Crystal  Space group  Theory  Electron mass within layers [m_e]  Electron density of states mass [m_e]  Effective density of conduction states at 300 K [per cm³]  Distance to the next conduction band [eV]  Hole mass [m_e]  Hole mass within layers [m_e]
Mg<sub>2</sub>P<sub>2</sub>Se<sub>6</sub>  C2/m  r2SCAN+rVV10  0.45  1.7  5.7e+19  0.03  0.87  0.62